Simulation summary

compound & case & theory & Hirshfeld charge on Rh in the product [e] \\
\hline
gas-phase reaction of the precursor Rh(hfac)(CO) with the co-reactant SiH$_2$Cl$_2$, giving Rh(SiH$_2$Cl)(hfac)Cl(CO) by oxidative addition & hfac: hexafluoroacetylacetonate & ωB97X-D3(BJ) & 0.34 \\